DFT results

| compound | case | functional | remark | result |
|---|---|---|---|---|
| amorphous InGaZnO_x (In/Ga/Zn molar ratio 2/1/2) | O atom (bonded to 1 Ga and 3 Zn; 2.88 Å from the defect) at an O vacancy holding one H (charge -1; as H on metal; the missing O was bonded to 1 In, 1 Ga and 2 Zn; nearest metals Ga at 1.5 Å, In at 1.9 Å, Zn at 2.2 Å, In at 3.0 Å and In at 3.6 Å) | HSE06 on r2SCAN geometries | such values missed their lab check; a learned potential made the glass; metals trap two of the electrons, and in HSE06 such forms are almost never as stable as charge +1 | nuclear quadrupole coupling constant C_Q of ¹⁷O -2.91 MHz |
| non-crystalline InGaZnO$_{4}$ | O atom (bonded to 1 Ga and 2 Zn; 2.00 Å from the defect) at interstitial H (charge +1; as a hydroxyl; nearest metals Ga at 2.5 Å, Ga at 2.6 Å, In at 2.6 Å, Ga at 2.9 Å and Zn at 3.1 Å) | r2SCAN | such values missed their lab check; a learned potential made the glass | nuclear quadrupole coupling constant C_Q of ¹⁷O 4.25 MHz; quadrupolar asymmetry 0.45 |